Computed values

| Formula | Space group | System | Method | Remark | Result |
|---|---|---|---|---|---|
| AgCuAl6 | Fm-3m | - | HSE | doubtful | density of states within about 0.4 eV of the Fermi level 0.344 states/eV per atom |
| MnFe2Co2 | C2/m, #12 | - | GGA-PBEsol | doubtful | density of states within about 0.4 eV of the Fermi level 1.373 states/eV per atom; spin polarisation near the Fermi level -18.95 %; largest spin moment on one atom 1.530 μB |
| VMo2NbO8 | Cmmm, #65 | neutral missing molybdenum atom (Va_Mo), supercell size: 24 atoms | HSE | not the ground state | density of states within about 0.4 eV of the Fermi level 0.105 states/eV per atom; spin polarisation near the Fermi level 50.17 %; net spin moment of the cell 4 μB; largest spin moment on one atom 1.553 μB |
| ZrNbSn | I4/mmm | Si substituting for Sn, 1 in 10 | GGA-PBEsol | - | density of states within about 0.4 eV of the Fermi level 0.582 states/eV per atom |